Crystal	Space group	System	Method	Ionization potential (IP) [eV]
BeCd3S4	I-42m, no. 121	(100) surface, 11.2 Å slab	r2SCAN	6.38
In2SSe	Pmn2_1, no. 31	(110) surface, 7.6 Å slab	HISS+SOC	6.26
CaSn2Te3	P-3m1, no. 164	(11-20) surface, 6.7 Å slab	HSE06	4.47
CrI6LiRb2	-	slab model of the (10-10) surface, ca. 14 Å thick, in the ordered crystal's own setting, outermost I sites occupied by Cl	HSE06	5.75
HfO2	P42/nmc	(101) surface, 5.8 Å film	r²SCAN+D3(BJ)-ATM	6.89
Cu2SSe3SiZn	Cm, no. 8	(010) surface, 15.4 Å slab	HSE06	6.03
GeHfO8Sn2	Cmmm, no. 65	(100) surface, 9.9 Å slab	vdW-DF3-opt2	7.23
Br3In	C2/m, no. 12	ultrathin sheet, 1L	BEEF-vdW	7.65
I2Se2Zr	-	ultrathin sheet	PBEsol	5.78
anti-Ruddlesden-Popper I2Na4O	-	(100) surface, 6.9 Å slab	r2SCAN	4.51
Hf2S3Se	Pm, no. 6	ultrathin sheet, 1L	LDA	6.17
Pb5SSe4	I4/m, no. 87	(001) surface, 12.1 Å slab	PBEsol	4.45
BiLiSr	Pnma, no. 62	(100) surface, 16.2 Å slab	HSE06	3.98
CdMgTe2	Pmn2_1, no. 31	(110) surface, 11.9 Å slab	MS2	5.72
CoIrO6Sr	P312, no. 149	(11-20) surface, 5.1 Å slab	PBEsol	5.85
Br2Fr5I3	C2/m, no. 12	(110) surface, 20.3 Å slab	HSE12	6.02